compound  space group  system  theory  remark  result  measured
YbPdPb  P6̄2m, no. 189  -  HSEsol  -  near-Fermi-level density of states (DOS, window half-width ≈ 0.4 eV) 0.444 states/eV per atom  -
ZrTa₃V₈  P3m1, no. 156  neutral vanadium vacancy (Vac_V) (site 1 of 4), 36-atom cell  hybrid DFT (HSE06)  -  near-Fermi-level density of states (DOS, window half-width ≈ 0.4 eV) 0.920 states/eV per atom  -
V₃Sn  P4/mmm, no. 123  In-on-Sn substitution (In_Sn), 1 in 8  HSEsol  -  near-Fermi-level density of states (DOS, window half-width ≈ 0.4 eV) 0.640 states/eV per atom  -
beta-cobalt aluminide  -  Ir-on-Al substitution (IrAl), 1 in 16  DFT (LDA)  -  near-Fermi-level density of states (DOS, window half-width ≈ 0.4 eV) 0.692 states/eV per atom  -
ordered In₀.₈Ga₀.₂As  Cm, no. 8  -  PBEsol+D3(BJ)  -  calculated ε(lowest unoccupied) − ε(highest occupied) 0.028 eV  -
La₂Cu₂P₃  P1̄, no. 2  neutral Cu vacancy (VCu) (5-fold site), 28-atom cell, from the pure elements  r2SCAN+SOC  doubtful: it includes the strain energy of another functional's geometry  E_f 1.2 eV  -
germanium telluride  R3̄m, no. 166  sheet, 2 layers  r2SCAN+SOC  -  VBM depth below vacuum 4.2 eV  -
Sr2SiO4  P21/m  -  hybrid DFT (HSE06)  -  unit-cell parameter a 5.559 Å; b-axis lattice constant 5.739 Å; unit-cell edge length c 6.923 Å; ρ 4.246 g/cc; average nearest-neighbor distance 1.880 Å; β (conventional cell) 108.8 deg  Sr2SiO4 (orthorhombic, Pnma): density = 4.5 g/cm³ (298 K)
HfZr3N2  P-3m1  neutral N vacancy (next to 6 Zr), 36-atom cell  DFT (PBEsol)  -  near-Fermi-level density of states (DOS, window half-width ≈ 0.4 eV) 0.741 states/eV per atom  -
La₂Mn₂CGe₂  C2/m, no. 12  (010) facet, 8.2 Å film  MACE-MPA-0 (machine-learned potential)  -  γ_surf 1.3 J m⁻²  -
Sr₃Pd₂Sn₃  C2/m, no. 12  -  DFT (r2SCAN)  -  near-Fermi-level density of states (DOS, window half-width ≈ 0.2 eV) 0.468 states/eV per atom; GH 22.55 GPa; E_VRH 57.61 GPa; Poisson's ratio (Voigt–Reuss–Hill average) 0.277; polycrystalline longitudinal sound velocity 3.462 km/s; shear sound speed (polycrystalline) 1.921 km/s  -
Ag₇InSn₂  C2/m, no. 12  -  PET-OMat-S (machine-learned potential)  -  GH 15.05 GPa; E_VRH 42.11 GPa; maximum phonon frequency at Γ (simulation cell) 129.3 cm-1; mixing enthalpy with respect to C2/m Ag₇Sn₃ and C2/m Ag₇In₃ 0.537 meV atom⁻¹; Poisson's ratio (Voigt–Reuss–Hill average) 0.399; polycrystalline longitudinal sound velocity 3.106 km/s  -